DFT results

first activated complex in the rupture of the Si–N bond of Si(OH)3–NH2 (a cluster mimicking silicon nitride) by OH⁻ in aqueous medium, 6 further explicit waters, etchant at 1 mol/L, associative path; at this point: Si-O forms and 2 H transfers by B3LYP-D4/C-PCM → Si-N distance (bond to the leaving group) 1.920 Å, magnitude of the imaginary frequency 175 cm-1, Si-O distance (forming bond) 2.229 Å, angle between the forming bond and the bond to the leaving group 172 degrees
the intermediate in the aqueous cleavage of the Si-N bond of Si(OPO(OH)2)(OH)2-NHSiH3 (a cluster model of nitride in phosphoric acid) by HF2⁻ with NH4⁺, 3 further explicit waters, etchant at 1 mol/L, its parts already together, associative path; at this point: adduct by B3LYP-D4/C-PCM → Si-N distance (bond to the leaving group) 1.972 Å, Si-F distance (new bond) 1.722 Å, angle between the new bond and the bond to the leaving group 177 degrees